At the RPBE level, an interfacial Si dangling bond (C₃ back-bonds) at nitrided SiO₂ on polar 4H-SiC (0.7 Å into the 4H-SiC from interface 1, the Si face, (0001), of 4H-SiC against nitrided SiO2, total charge 0, reaction: Si• + HF → Si-F + H) (remark: one path at one site in one model; not checked against measurements) shows a relative energy of the transition state (zero: separated neutral dangling bond and HF gas molecule) of 1.36 eV and a ΔE(∞), reactants and products each at infinite separation of -0.15 eV.
According to LC-ωPBE, a Si dangling bond (backed by three Si, a centre of the Pb family) near the interface of Si2N2O on Si(001) (0.8 Å into the Si from interface 1, total charge 0, reaction: Si• + HF → Si-F + H) (remark: one path at one site in one model; the released atom ends up bonded, not free; an end point may not be fully relaxed; not checked against measurements) has a relative energy of the transition state (zero: separated neutral dangling bond and HF gas molecule) of 1.35 eV, a final-state energy relative to the isolated neutral dangling bond and gas-phase HF of -0.78 eV and a ΔE(∞), reactants and products each at infinite separation of 0.43 eV.
According to HISS, a Si dangling bond (backed by three Si) near the interface of Al2O3 on Si(001) (0.9 Å into the Si from interface 1, the upper (001) face of Si against Al2O3, total charge 0, reaction: Si• + HF → Si-F + H) (remark: one path at one site in one model; the released atom ends up bonded, not free; more than one step, with one saddle converged; not checked against measurements) has a relative energy of the transition state (zero: separated neutral dangling bond and HF gas molecule) of 0.52 eV.
At the LC-ωPBE level, a Si DB backed by three O atoms near the Si(110)/SiO₂ interface (4.3 Å into the amorphous SiO2 from interface 2, total charge 0, reaction: Si• + HF → Si-F + H) (remark: one path at one site in one model; the released atom ends up bonded, not free; may include a change elsewhere in the stack; not checked against measurements) shows a relative energy of the transition state (zero: separated neutral dangling bond and HF gas molecule) of 0.90 eV and a ΔE(∞), reactants and products each at infinite separation of -1.04 eV.
According to r²SCAN, an As dangling bond (back-bonded to two Ga) near the Al₂O₃/As-terminated GaAs(001) interface (0.7 Å into the GaAs from interface 1, the upper As-terminated (001) face of GaAs against Al2O3, total charge 0, reaction: among the atoms of As• + HF, a step that breaks As-As, O-Al and F-H and forms As-H, As-As and Al-F) (remark: one path at one site in one model; a more direct path may be much lower; may include a change elsewhere in the stack; not checked against measurements) has a relative energy of the transition state (zero: separated neutral dangling bond and HF gas molecule) of 0.02 eV.
According to HSE, the dangling orbital on indium coordinated by two P and one O in the vicinity of the interface that Al₂O₃ forms with the In-terminated (001) surface of InP (0.4 Å into the InP from interface 2, the lower cation-terminated (001) face of InP against Al2O3, total charge 0, reaction: among the atoms of In• + HF, a step that breaks In-O, In-O, Al-O and O-H and forms In-O, In-O, In-O and O-H) (remark: one path at one site in one model; a more direct path may be much lower; not checked against measurements) has a relative energy of the transition state (zero: separated neutral dangling bond and HF gas molecule) of 0.60 eV.
At the RPBE level, a Si dangling bond (backed by three Si, a centre of the Pb family) near the interface of Si(001)/Si₄O₅N₂ interface (0.9 Å into the Si from interface 1, total charge 0, reaction: Si• + HF → Si-F + H) (remark: one path at one site in one model; a route with other bond changes is lower; the released atom ends up bonded, not free; not checked against measurements) shows a relative energy of the transition state (zero: separated neutral dangling bond and HF gas molecule) of 1.54 eV.
At the HSE level, a Ga dangling bond (backed by three N) near the interface of SiO2 on the polar faces of Al0.25Ga0.75N (0.6 Å into the Al0.25Ga0.75N from interface 1, the metal face, (0001), of Al0.25Ga0.75N against SiO2, total charge 0, reaction: Ga• + HF → Ga-F + H) (remark: one path at one site in one model; the released atom ends up bonded, not free; an end point may not be fully relaxed; more than one step, with one saddle converged; not checked against measurements) shows a relative energy of the transition state (zero: separated neutral dangling bond and HF gas molecule) of -0.43 eV.